Computed values

When ZrNCl (β form, freestanding monolayer) with O in place of one Cl atom is calculated with r2SCAN+rVV10 with spin–orbit coupling (remark: a carrier spreads over the cell; one charge is never the lowest in HSE06 (negative U); such values missed their lab check), the E(+1/0) - E_VBM is 0.32 eV, the E_CBM - E(+1/0) is 1.88 eV, the defect level ε(+1/0) with respect to the vacuum level is -6.63 eV, the E(0/−1) - E_VBM is 0.30 eV, the E_CBM - E(0/−1) is 1.89 eV and the defect level ε(0/-1) with respect to the vacuum level is -6.64 eV. We ran HSE06 on a N_Se center in monoclinic arsenic selenide [P21/c] (on the 4e site with 2 As neighbours at a mean 2.41 Å) (remark: not checked against measurements) and found that its E(+1/−1) - E_VBM is 0.60 eV and its E_CBM - E(+1/−1) is 1.46 eV. When the (C_Al–C_Al) defect complex in α-aluminum oxide (in its lowest form at each charge) is calculated with DD-r2SCAN (remark: not checked against measurements), the E(+3/+2) - E_VBM is 1.31 eV, the pressure coefficient of the energy separation from the VBM up to the (+3/+2) level is -15 meV/GPa and the pressure coefficient of the (+3/+2) transition level relative to the conduction band, as depth below the CBM is 65 meV/GPa. We ran DD-r2SCAN on the (N_O–H_i) defect complex in cubic yttria [Ia-3] (in its lowest form at each charge) (remark: the pair may not be bound; not checked against measurements) and found that its E(0/−2) - E_VBM is 5.27 eV, its pressure coefficient of the energy separation from the VBM up to the (0/-2) level is 15 meV/GPa and its pressure coefficient of the (0/-2) transition level relative to the conduction band, as depth below the CBM is 14 meV/GPa. When a Rh_i center in 4H-silicon carbide (in its lowest form at each charge) is calculated with HSE06 (remark: not checked against measurements), the E(0/−1) - E_VBM is 1.65 eV, the pressure coefficient of the energy separation from the VBM up to the (0/-1) level is -6 meV/GPa and the pressure coefficient of the (0/-1) transition level relative to the conduction band, as depth below the CBM is 9 meV/GPa. When the (As_N–As_N) defect complex in GaN (gallium nitride) (in its lowest form at each charge) is calculated with r2SCAN (remark: not checked against measurements), the E(+1/0) - E_VBM is 0.89 eV, the pressure coefficient of the energy separation from the VBM up to the (+1/0) level is 6 meV/GPa and the pressure coefficient of the (+1/0) transition level relative to the conduction band, as depth below the CBM is 30 meV/GPa. We ran r2SCAN on the (S_Si–N_i) defect complex in Si (silicon) (net spin 0 μB at charge +1 and 1 μB at charge 0) (remark: depends on the cell's size; this method missed its lab check) and found that its E(+1/0) - E_VBM is 0.75 eV and its E_CBM - E(+1/0) is 0.02 eV. We ran r2SCAN on a C_O center in beta-gallium(III) oxide (on the O site with 3 Ga neighbours at a mean 1.87 Å, net spin 0 μB at charge 0 and 1 μB at charge -1) (remark: this method missed its lab check) and found that its E(0/−1) - E_VBM is 2.59 eV and its E_CBM - E(0/−1) is 0.43 eV. We ran r2SCAN on the (P_Si–Vac_O) defect complex in alpha-quartz silica (net spin 0 μB at charge +3 and 1 μB at charge +2, in a metastable form at charge +3) (remark: the pair isn't bound at some charges; an unsure charge correction; one charge would lose its carrier to a band; this method missed its lab check) and found that its E(+3/+2) - E_VBM is -0.55 eV and its E_CBM - E(+3/+2) is 7.16 eV. We ran r2SCAN on Mo_i in amorphous Zn2SiO4 (mean over cells' lowest sites) (remark: not checked against measurements; a learned potential made the glass; an electronic state is unsure; a charge between them is left out, as it didn't stay on the guest) and found that its E(+3/+1) - E_VBM is 1.95 eV. We ran rev-vdW-DF2 on substitutional defect (CH3)_N in an unsupported h-BN monolayer (remark: the same atoms are lower as another defect; one charge is never the lowest in HSE06 (negative U); such values missed their lab check) and found that its E(+1/0) - E_VBM is -1.09 eV, its defect level ε(+1/0) with respect to the vacuum level is -7.07 eV, its E(0/−1) - E_VBM is 5.54 eV and its defect level ε(0/-1) with respect to the vacuum level is -0.43 eV. We ran DD-PBE0 on r2SCAN geometries on amorphous SiBCN with 8% H and one added Mg atom (mean over cells' lowest sites) (remark: not checked against measurements; the glass is a bond-switching model; the guest binds to a flaw of the glass in some cells; a charge between them is left out, as it didn't stay on the guest) and found that its E(+2/0) - E_VBM is 1.19 eV. When Si on As's site in CuAu-ordered GaAlAs2 [P-4m2] (an ordered alloy) is calculated with HSE06 (remark: may be too deep; not checked against measurements), the E(0/−1) - E_VBM is 0.20 eV and the E_CBM - E(0/−1) is 1.65 eV. We ran HSE06 on Nb on Mo's site beside a vacancy of Te in free-standing monolayer 2H-MoTe2 (remark: such values missed their lab check) and found that its E(0/−1) - E_VBM is 0.54 eV, its E_CBM - E(0/−1) is 1.03 eV and its defect level ε(0/-1) with respect to the vacuum level is -4.67 eV. When a Zn_Al center in AlN (aluminum nitride) (net spin 2 μB at charge +1 and 1 μB at charge 0) is calculated with DD-r2SCAN, the E(+1/0) - E_VBM is 0.56 eV and the E_CBM - E(+1/0) is 6.08 eV. When an extra Cu atom in hydrogenated amorphous silicon carbonitride (SiCN:H) with 21% H (mean over cells' lowest sites) is calculated with HSE06 on r2SCAN geometries (remark: not checked against measurements; the glass is a bond-switching model; the guest binds to a flaw of the glass in some cells; an electronic state is unsure; inside a band), the E(+2/+1) - E_VBM is -0.20 eV. We ran r2SCAN+rVV10 on r2SCAN geometries on a single Co atom inserted into an organosilicate glass network (SiCOH) with a 2:3 ratio of methyl groups to Si atoms (mean over cells' lowest sites) (remark: not checked against measurements; the glass is a bond-switching model) and found that its E(+2/+1) - E_VBM is 1.40 eV, its E(+1/0) - E_VBM is 3.83 eV and its E(0/−1) - E_VBM is 4.83 eV. When H_Se point defect in suspended monolayer 2H-WSe2 is calculated with r2SCAN+rVV10 (remark: such values missed their lab check), the E(+1/0) - E_VBM is 0.38 eV, the E_CBM - E(+1/0) is 1.32 eV, the defect level ε(+1/0) with respect to the vacuum level is -4.96 eV, the E(0/−1) - E_VBM is 1.38 eV, the E_CBM - E(0/−1) is 0.32 eV and the defect level ε(0/-1) with respect to the vacuum level is -3.96 eV. When arsenic atom replacing tin in a free-standing 1T-SnS2 monolayer is calculated with HSE06 (remark: such values missed their lab check), the E(+1/0) - E_VBM is 0.95 eV, the E_CBM - E(+1/0) is 1.58 eV, the defect level ε(+1/0) with respect to the vacuum level is -6.50 eV, the E(0/−1) - E_VBM is 1.59 eV, the E_CBM - E(0/−1) is 0.93 eV and the defect level ε(0/-1) with respect to the vacuum level is -5.85 eV. We ran dielectric-dependent range-separated hybrid r2SCAN on Pd_W point defect in suspended monolayer 2H-WS2 (remark: such values missed their lab check) and found that its E(+1/0) - E_VBM is 0.79 eV, its E_CBM - E(+1/0) is 2.14 eV, its defect level ε(+1/0) with respect to the vacuum level is -5.64 eV, its E(0/−1) - E_VBM is 1.92 eV, its E_CBM - E(0/−1) is 1.01 eV and its defect level ε(0/-1) with respect to the vacuum level is -4.51 eV. When Rh_Mo point defect in suspended monolayer 2H-MoS2 is calculated with r2SCAN+rVV10 with spin–orbit coupling (remark: such values missed their lab check), the E(0/−1) - E_VBM is 1.35 eV, the E_CBM - E(0/−1) is 0.38 eV and the defect level ε(0/-1) with respect to the vacuum level is -4.77 eV. We ran HSE06 on a Pd_i center in ferroelectric orthorhombic hafnia (remark: a lower state may be missing; less sure for a partly filled d or f shell; the host's gap may be too narrow; this method missed its lab check) and found that its E(0/−2) - E_VBM is 4.81 eV, its E_CBM - E(0/−2) is 1.26 eV, its E(−2/−4) - E_VBM is 5.55 eV and its E_CBM - E(−2/−4) is 0.52 eV. We ran r2SCAN with HSE06 band edges on a Ru_i center in anatase titanium dioxide (remark: a lower state may be missing; less sure for a partly filled d or f shell; an unsure finite-size correction; the host's gap is unsure; the guest may have taken a host atom's site) and found that its E(+6/+5) - E_VBM is 0.86 eV, its E_CBM - E(+6/+5) is 2.77 eV, its E(+5/+4) - E_VBM is 1.68 eV, its E_CBM - E(+5/+4) is 1.96 eV, its E(+4/+3) - E_VBM is 1.97 eV and its E_CBM - E(+4/+3) is 1.66 eV. We ran DD-RSH-CAM on Ru on B's site in cubic BAs [F-43m] (remark: less sure for a partly filled d or f shell) and found that its E(+1/0) - E_VBM is 0.94 eV, its E_CBM - E(+1/0) is 0.85 eV, its E(0/−1) - E_VBM is 1.47 eV and its E_CBM - E(0/−1) is 0.32 eV.